crystal, case, theory, calculated band-gap energy [eV]
W2MoTe2SSe3, atomically thin sheet, PBE, 1.4